Simulation summary

compound	space group	method	remark	result
Fe13Pt3	Pm-3m	r²SCAN	-	ρ_calc 10.74 g/cc; energy relative to competing phases 9 meV per atom; E_coh 5.02 eV atom⁻¹; DOS at EF 0.45 per eV per atom
tetragonal ZrTaC2	P4/mmm, No. 123	r²SCAN	-	net magnetic moment μ 0.00 Bohr magnetons per atom
scheelite-type CaMoO4	I41/a	r²SCAN with the gap of HSE06, with independent particles	-	largest principal static electronic refractive index n(0) 2.08; oscillator energy in the single-oscillator model of refractive index dispersion 8.5 eV
monoclinic Gd2MoO6	-	HSE06	without scattering by spins	κph(300 K) along a from HSE06 Boltzmann transport calculations 2.08 W/(m·K); bb component of the lattice thermal conductivity tensor at 300 K (BTE with HSE06 force constants) 1.99 W/(m·K); c-axis lattice thermal conductivity at 300 K from the Boltzmann transport equation with HSE06 2.68 W/(m·K); directionally averaged lattice thermal conductivity κL of the isotopically pure crystal at 300 K from the HSE06 phonon BTE 2.26 W/(m·K); maximum directional lattice thermal conductivity κ_lat at T = 300 K (BTE with HSE06 force constants) 2.71 W/(m·K)